We ran DFT (r2SCAN) on the (11-20) facet of ordered InAs0.4Sb0.6 [#166] (film 4.1 angstroms in thickness) (remark: doubtful: it includes the strain energy of another functional's geometry) and found that its specific surface energy is 0.29 J/m².
We ran BLYP on the (101) facet of IrPtSn4 [#123] (film 14.8 angstroms in thickness) (remark: doubtful: it includes the strain energy of another functional's geometry) and found that its specific surface energy is 0.24 J/m².
We ran SevenNet-0 (machine-learned potential) on the (10-10) surface of Sc3RhPd2Ga3 [P-62m] (19.0 Å film) and found that its specific surface energy is 1.29 J/m².
When the (10-11) facet of AlB2-type HfB2 [#191] (film 19.2 angstroms in thickness) is calculated with optB88-vdW (remark: doubtful: it includes the strain energy of another functional's geometry), the specific surface energy is 3.15 J/m².
When the (0001) surface of Rh2Cu2Zn3 [R-3m] (6.0 Å film) is calculated with DFT (r2SCAN), the specific surface energy is 1.56 J/m².
We ran HISS on the (100) facet of LuPb2 [#139] (film 7.7 angstroms in thickness) (remark: doubtful: it includes the strain energy of another functional's geometry) and found that its specific surface energy is 0.81 J/m².
We ran PET-OMAD-S (machine-learned potential) on the (0001) facet of MoPd2 [#166] (film 20.2 angstroms in thickness) and found that its specific surface energy is 1.12 J/m².
We ran BEEF-vdW on the (110) facet of NbCu2 [#139] (film 9.6 angstroms in thickness) (remark: doubtful: it includes the strain energy of another functional's geometry) and found that its specific surface energy is 1.85 J/m².
When the (101) facet of BaCo2N2 [#140] (film 5.0 angstroms in thickness) is calculated with WC (remark: doubtful: it includes the strain energy of another functional's geometry), the specific surface energy is 1.26 J/m².
We ran BEEF-vdW on the (010) surface of Pd6Cu5Ge [Cmmm] (6.3 Å film) (remark: doubtful: it includes the strain energy of another functional's geometry) and found that its specific surface energy is 1.36 J/m².
We ran hybrid DFT (HSE06) on the (100) facet of BaAg2BSe4 [#121] (film 10.2 angstroms in thickness) (remark: doubtful: it includes the strain energy of another functional's geometry) and found that its specific surface energy is 0.36 J/m².
When the (100) surface of YBiV2O8 [I-4m2] (3.6 Å film) is calculated with DFT (LDA) (remark: doubtful: it includes the strain energy of another functional's geometry), the specific surface energy is 0.65 J/m².